Simulation summary

Task: estimate the r2SCAN+U+rVV10 result for the (110) surface plane of TaVO₅ [C2/c].
Answer: γ_surf 0.76 J/m2

Task: estimate the DFT (r2SCAN) result for the (102) surface of ZnIn2GeN4 [I-42m].
Answer: γ_surf 1.67 J/m2

Task: estimate the r2SCAN+rVV10 result for the (210) surface plane of VCrP [Pnma].
Answer: γ_surf 2.00 J/m2

Task: estimate the DFT (r2SCAN) result for the (101̄0) surface plane of Ba₈Au₉Bi₉ [P6₃mc].
Answer: γ_surf 0.54 J/m2

Q: What does DFT (r2SCAN) give for the (121) surface of LiScSiO4 [Pnma]?
A: The γ_surf is 1.27 J/m2.

Task: estimate the DFT (r2SCAN) result for the (123) surface plane of Na₁₄Li [I4/m].
Answer: γ_surf 0.24 J/m2

Q: What does r2SCAN+rVV10 give for the (2̄11) surface plane of Y₆Mg₃O₂N₂Se₆F₂ [P1̄]?
A: The γ_surf is 0.78 J/m2.

Task: estimate the r2SCAN+rVV10 result for the (112̄0) surface plane of CoTe₃ [P3̄1m] (no spin).
Answer: γ_surf 0.57 J/m2

Q: What does DFT (r2SCAN) give for the (11̄0) surface plane of Zn₄Ti₃Ge₃O₁₆ [P1̄]?
A: The γ_surf is 1.06 J/m2.

Q: What does DFT (r2SCAN) give for the (013) surface plane of Y₇Co₆Al₅ [Pmn2₁]?
A: The γ_surf is 1.16 J/m2.

Q: What does DFT (r2SCAN) give for the (101̄4) surface plane of YAlO₃ [R3̄c]?
A: The γ_surf is 1.49 J/m2.

Q: What does r2SCAN+rVV10 give for the (121) surface of CuAlSi2P4 [I-4]?
A: The γ_surf is 1.32 J/m2.

Task: estimate the DFT (r2SCAN) result for the (100) surface plane of Na₂HfTeO₆ [P2₁/c].
Answer: γ_surf 1.51 J/m2

Task: estimate the DFT (r2SCAN) result for the (100) surface plane of Sc₄Os₃In [Cmmm].
Answer: γ_surf 1.92 J/m2

Q: What does r2SCAN+rVV10 give for the (101̄1) surface plane of Ca₁₅Mg₆Sb₄As₂S₁₂ [P3]?
A: The γ_surf is 0.64 J/m2.

Task: estimate the DFT (r2SCAN) result for the (101) surface plane of Hg₂CdZnS₄ [P2].
Answer: γ_surf 0.42 J/m2

Task: estimate the DFT (r2SCAN) result for the (10-2) surface of RhSnBr5 [P21].
Answer: γ_surf 0.03 J/m2

Task: estimate the DFT (r2SCAN) result for the (213̄4) surface plane of Mg₃MoO₆ [R3̄].
Answer: γ_surf 1.20 J/m2

Q: What does DFT (r2SCAN) give for the (101̄3) surface plane of AlB2-type MgB₂?
A: The γ_surf is 2.00 J/m2.

Q: What does r2SCAN+rVV10 give for the (130) surface plane of InAl₂Sb₃ [C222]?
A: The γ_surf is 0.68 J/m2.

Q: What does r2SCAN+rVV10 give for the (310) surface plane of Ag₅Bi₄Se₄S₅ [I4/mmm]?
A: The γ_surf is 0.55 J/m2.

Q: What does DFT (r2SCAN) give for the (105) surface of BaFe2As2 [I4/mmm]?
A: The γ_surf is 0.75 J/m2.

Task: estimate the DFT (r2SCAN) result for the (331) surface plane of WFeGe [F4̄3m] (no spin) (remark: may be polar).
Answer: γ_surf 2.97 J/m2

Q: What does DFT (r2SCAN) give for the (110) surface plane of MnRhGe [Ima2]?
A: The γ_surf is 1.56 J/m2.